First-principles data

DFT (r2SCAN) gives Sr2LaOsO6 (P21/c) a min(E_non-FM) − EFM of -32 meV per magnetic atom.